Simulation summary

r2SCAN+rVV10 predicts that recoil-free γ-ray resonance absorption by gadolinium-155 in orthorhombic GdCuSnTe3 (space group Cmcm, #63) has a Gd IS (vs. SmPd3 source) of 0.56 mm/s, an e²qQ for Gd of -2.27 mm/s, a Gd-site Vzz of -5.16 ×10²¹ V/m² and an asymmetry parameter of the electric field gradient at Gd of 0.08.
DFT-r2SCAN predicts that recoil-free γ-ray resonance absorption by gadolinium-155 in hexagonal GdGa2 (space group P6/mmm, #191) has a Gd IS (vs. SmPd3 source) of 0.59 mm/s, an e²qQ for Gd of 1.47 mm/s, a Gd-site Vzz of 3.33 ×10²¹ V/m² and an asymmetry parameter of the electric field gradient at Gd of 0.16.
r2SCAN+rVV10 gives recoil-free γ-ray resonance absorption by gadolinium-155 in hexagonal CsRbGd2Te4 (space group P-6m2, #187) a Gd IS (vs. SmPd3 source) of 0.54 mm/s, an e²qQ for Gd of 0.40 mm/s, a Gd-site Vzz of 0.91 ×10²¹ V/m² and an asymmetry parameter of the electric field gradient at Gd of 0.13.
DFT-r2SCAN predicts that recoil-free γ-ray resonance absorption by gadolinium-155 in hexagonal Gd2Zn6Ge3 (space group P-62m, #189) has a Gd IS (vs. SmPd3 source) of 0.66 mm/s, an e²qQ for Gd of -2.44 mm/s, a Gd-site Vzz of -5.55 ×10²¹ V/m² and an asymmetry parameter of the electric field gradient at Gd of 0.00.
DFT-r2SCAN predicts that recoil-free γ-ray resonance absorption by gadolinium-155 in hexagonal GdPdSb (space group P63mc, #186) has a Gd IS (vs. SmPd3 source) of 0.51 mm/s, an e²qQ for Gd of 1.13 mm/s, a Gd-site Vzz of 2.56 ×10²¹ V/m² and an asymmetry parameter of the electric field gradient at Gd of 0.00.
r2SCAN+rVV10 predicts that recoil-free γ-ray resonance absorption by gadolinium-155 in monoclinic Na2LiGdI6 (space group C2, #5) has a Gd IS (vs. SmPd3 source) of 0.53 mm/s, an e²qQ for Gd of -0.59 mm/s, a Gd-site Vzz of -1.35 ×10²¹ V/m² and an asymmetry parameter of the electric field gradient at Gd of 0.21.
r2SCAN+rVV10 gives the 155Gd Mössbauer spectrum of Gd2TeS2 (space group P-3m1) a Gd IS (vs. SmPd3 source) of 0.55 mm/s, an e²qQ for Gd of 2.08 mm/s, a Gd-site Vzz of 4.73 ×10²¹ V/m² and an asymmetry parameter of the electric field gradient at Gd of 0.01.
DFT-r2SCAN gives recoil-free γ-ray resonance absorption by gadolinium-155 in tetragonal GdVO4 (space group P4/nbm, #125) a Gd IS (vs. SmPd3 source) of 0.58 mm/s, an e²qQ for Gd of 5.41 mm/s, a Gd-site Vzz of 12.3 ×10²¹ V/m² and an asymmetry parameter of the electric field gradient at Gd of 0.00.
DFT-r2SCAN predicts that recoil-free γ-ray resonance absorption by gadolinium-155 in pyrochlore Gd2Ir2O7 has a Gd IS (vs. SmPd3 source) of 0.52 mm/s, an e²qQ for Gd of -10.28 mm/s, a Gd-site Vzz of -23.4 ×10²¹ V/m² and an asymmetry parameter of the electric field gradient at Gd of 0.00.
DFT-r2SCAN predicts that recoil-free γ-ray resonance absorption by gadolinium-155 in hexagonal GdMgAu (space group P-62m, #189) has a Gd IS (vs. SmPd3 source) of 0.28 mm/s.
DFT-r2SCAN gives recoil-free γ-ray resonance absorption by gadolinium-155 in orthorhombic GdPdIn2 (space group Cmcm, #63) a Gd IS (vs. SmPd3 source) of 0.47 mm/s, an e²qQ for Gd of 4.07 mm/s, a Gd-site Vzz of 9.26 ×10²¹ V/m² and an asymmetry parameter of the electric field gradient at Gd of 0.73.